DFT results

We ran HSE06 + spin-orbit coupling on holes in Zn3TeSe2 [Cc] and found that its highest power factor over relaxation time (300 K) is 6.2 ×10¹⁰ W/(m K² s), its highest power factor over relaxation time (600 K) is 19 ×10¹⁰ W/(m K² s) and its highest power factor over relaxation time (900 K) is 35 ×10¹⁰ W/(m K² s).
We ran HSE06 + spin-orbit coupling on electrons in PtGeSe4 [C2/m] and found that its highest power factor over relaxation time (with a coefficient of at least 100 microvolt per K, 300 K) is 16 ×10¹⁰ W/(m K² s).
We ran r²SCAN + spin-orbit coupling on p-type carriers in Bi2BrErO4 [P4/mmm] and found that its highest power factor over relaxation time (with a coefficient of at least 100 microvolt per K, 300 K) is 13 ×10¹⁰ W/(m K² s).
We ran r²SCAN + spin-orbit coupling on electrons in the conduction band of CdGe2Y2 [P4/mbm] (remark: The undoped crystal's own electrons and holes change the coefficient by 10 μV/K or more up to 10²¹ per cm³ at 300 K, up to 10²¹ at 600 K and up to 10²¹ at 900 K, and the second set's often at heavier doping and lower temperature too. Those values, of which some even have their sign reversed, hang on the overlap, and on giving electrons and holes the same relaxation time. r2SCAN can close a real gap. HSE06 gives these bands no gap) and found that its highest power factor over relaxation time (300 K) is 0.034 ×10¹⁰ W/(m K² s).
When electrons in the conduction band of selenium disulphide (SeS2) [P1] is calculated with r²SCAN + spin-orbit coupling, the highest power factor over relaxation time (with a coefficient of at least 100 microvolt per K, 300 K) is 6.1 ×10¹⁰ W/(m K² s).
When p-type carriers in AsLaO3 [P2_1/m] is calculated with r²SCAN + spin-orbit coupling, the highest power factor over relaxation time (with a coefficient of at least 100 microvolt per K, 300 K) is 11 ×10¹⁰ W/(m K² s).
We ran r²SCAN + spin-orbit coupling on holes in Sr2ZnBiP [P21/m] (remark: The undoped crystal's own electrons and holes change the coefficient by 10 μV/K or more up to 10¹⁸ per cm³ at 600 K and up to 10¹⁹ at 900 K, and the second set's often at heavier doping and lower temperature too. Those values hang on the gap, and on giving electrons and holes the same relaxation time. r2SCAN usually makes a gap too narrow. HSE06 gives these bands a gap of 0.68 eV) and found that its highest power factor over relaxation time (300 K) is 3.0 ×10¹⁰ W/(m K² s), its highest power factor over relaxation time (600 K) is 8.4 ×10¹⁰ W/(m K² s) and its highest power factor over relaxation time (900 K) is 15 ×10¹⁰ W/(m K² s).
When holes in Ca2TiSiO6 [Fm-3m] is calculated with r²SCAN + spin-orbit coupling, the highest power factor over relaxation time (300 K) is 30 ×10¹⁰ W/(m K² s), the highest power factor over relaxation time (600 K) is 68 ×10¹⁰ W/(m K² s) and the highest power factor over relaxation time (900 K) is 95 ×10¹⁰ W/(m K² s).